Calculated properties

According to HSE06 hybrid DFT, Ba₂Al₇Ge (space group P4̄m2, no. 115) has a formation energy from the elements of -0.30 eV per atom.
According to r2SCAN+D3(BJ), MgInAlSe₄ (space group I4̄, no. 82) (+1.5% biaxial strain parallel to (110)) has a theoretical lowest direct band-gap energy E_dir of 2.335 eV.